MoRhSi (No. 62) was studied in r²SCAN, where its largest atom-resolved magnetic moment equals 0.52 μB, its magnetic polarization J equals 0.00 T, its absolute DOS spin polarization at E$_{F}$ equals 0.0 % and its energy change from FM to the most stable non-FM ordering equals -8 meV per magnetic atom. Within r²SCAN, Ni3CdGaS2 (R-3m) is found to have a largest atom-resolved magnetic moment of 0.29 μB, a magnetic polarization J of 0.00 T, an absolute DOS spin polarization at E$_{F}$ of 0.0 % and an energy change from FM to the most stable non-FM ordering of -8.1 meV per magnetic atom.